DFT results

DFT (PBEsol) predicts that BaCu2FeS4 [I-42m] has a cell volume per atom of 20.3 Å³/atom.
rMS-RPBEl predicts that BaTiSe3 [P63/mmc] (-1% uniaxial strain along [0001]) has a cell volume per atom of 26.9 Å³/atom.
r2SCAN+D3(BJ) gives SeOCl2 [P21/m, #11] a Hill shear modulus of 6.37 GPa, an E_Hill of 15.79 GPa and a polycrystalline Poisson's ratio ν (Hill average) of 0.239.
DFT (PBEsol) predicts that Bi2GaS4Cl [C2/m] (at 1.5 GPa) (remark: doubtful: it relaxed to a cell whose proportions differ from the given one's by over 8%) has a directionally averaged hole effective mass (harmonic mean) of 0.791 m_0.
r2SCAN+D4 gives C7Br9N [Fdd2, #43] (remark: doubtful) a directionally averaged hole effective mass (harmonic mean) of 5.156 m_0.
DFT (PBEsol) predicts that Na3SeO4F [I4/mcm, #140] has an average electron effective mass of 0.57 m_0.
SevenNet-l3i5 (machine-learned potential) gives Au3AsSe3 [R3c, #161] a Hill shear modulus of 9.72 GPa, an E_Hill of 25.97 GPa, a C11 of 39.02 GPa, a C12 of 19.67 GPa, a C13 of 21.08 GPa and a C33 of 35.27 GPa.
BEEF-vdW predicts that Hf3Au5 [P4/mmm, #123] has a formation energy from the elements of -0.46 eV atom⁻¹.
optB86b-vdW predicts that Ca4PBiS [I4mm] (at 1 GPa) has a theoretical bandgap energy of 0.85 eV.
MACE-MPA-0 (machine-learned potential) gives Gd6CoTe2 [P-62m] a B0 of 59 GPa.
HSE06 hybrid DFT gives CoCu2Sb8 [P-1] (remark: doubtful: it includes the strain energy of another functional's geometry) a formation energy from the elements of 0.10 eV atom⁻¹.
DFT-LDA predicts that C5FeO5 [C2/c] (at 2 GPa) (remark: doubtful) has a directionally averaged hole effective mass (harmonic mean) of 5.234 m_0.